First-principles data

* H at the (112̄1)[11̄00] symmetric tilt grain boundary of hcp Ru, one solute atom per 0.84 nm²: RPBE (remark: the same calculation in r2SCAN missed its lab check) impurity segregation energy at the preferred site with respect to an interstitial position in bulk Ru (negative = exothermic) 0.01 eV